Crystal  Symmetry  Theory  Cell volume per atom [Å³/atom]
V4WRu  Cmmm  r²SCAN  13.6